| Compound | Symmetry | Theory | Result |
|---|---|---|---|
| Rh2IrPt | R-3m | r²SCAN | N(EF) including spin-orbit coupling 1.25 per eV per atom; E_coh with spin-orbit coupling 5.55 eV per atom |
| rhombohedral Pm6IrO12 | No. 148 | r²SCAN | total magnetic moment without the 4f contribution 0.00 μB per formula unit |
| hexagonal YRh3 | No. 194 | r²SCAN | V/N 17.1 Å³/atom |
| trigonal K3Ag2NiF9 | No. 164 | r2SCAN+U | minimum Ni–F interatomic distance 1.97 Å; minimum Ag–F interatomic distance 2.16 Å; minimum K–F interatomic distance 2.97 Å |